Computed values

According to DFT-r2SCAN, the C-Nb pair (C_O–Nb_Zr) in monoclinic zirconia (P2_1/c) (charge state +3, at the O site coordinated by 3 Zr at 2.05–2.16 Å) (remark: such values missed their lab check, which had only other elements) has an initial-state Zr 3d binding-energy shift from the perfect crystal (one atom 2.9 Å from the defect's centre, the lower in value of 2 sorts there) of 0.31 eV, an initial-state Zr 3d binding-energy shift from the perfect crystal (one atom 2.9 Å from the defect's centre, the higher in value of 2 sorts there) of 0.65 eV, an initial-state Zr 3d binding-energy shift from the perfect crystal (one atom 3.3 Å from the defect's centre) of 0.79 eV and an initial-state Zr 3d binding-energy shift from the perfect crystal (one atom 3.5 Å from the defect's centre) of 0.79 eV.